Simulation summary

Compound & Space group & System & Theory & Remark & Result \\
\hline
BaAu$_2$ & P6/mmm & - & HSE & doubtful & mean Fermi velocity 7.352 10⁵ m/s \\
ordered Cd$_{0.3}$Hg$_{0.1}$Zn$_{0.6}$S & Pm & - & GGA-PBEsol & - & formation energy -0.66 eV/atom \\
LuFe$_2$CoC & P4/mmm & - & GGA-PBEsol & without LO-TO splitting & highest zone-center phonon frequency 579 cm-1 \\
Pd3PtNi6 & Pm & Pm order with 18% unlike pairs & PET-OMat-S (machine-learned potential) & - & volume 12.8 Å³/atom \\
scheelite-type barium tungstate & I4$_1$/a & initially C2/c & r²SCAN & doubtful: a label or description may not fit the structure that was computed & volume 16.9 Å³/atom \\
SiH$_3$F (fluorosilane) & P2$_1$/c & +2.25% shear, axes [001] and [010] & LDA & doubtful & hole mass (harmonic mean over directions) 2.573 m_e \\
Nb$_4$CrMoB$_4$ & P4/m & - & SCAN+rVV10 & doubtful: it includes the strain energy of another functional's geometry & formation energy -0.65 eV/atom \\
Ni2CrAl3O8 & R-3m & - & rigid-ion Morse (force field) & - & shear modulus (Hill average) 81.75 GPa; Young's modulus (Hill average) 217.6 GPa; elastic constant C11 340.1 GPa; elastic constant C12 157.7 GPa; elastic constant C13 136.9 GPa; elastic constant C33 387.9 GPa \\
ordered In$_{0.5}$Ga$_{0.25}$Al$_{0.25}$O & I$\bar{4}$ & - & r²SCAN & doubtful & hole mass (harmonic mean over directions) 1.574 m_e \\
Ba$_3$Sr$_2$ZnO$_6$ & C2 & - & GGA-PBEsol & - & mean electron effective mass 0.34 m_e \\
CuHgF$_5$ & C2/m & - & SevenNet-0 (machine-learned potential) & - & bulk modulus 38 GPa \\
HfZrMoSe6 & P312 & - & r²SCAN+rVV10 & - & formation energy -1.16 eV/atom \\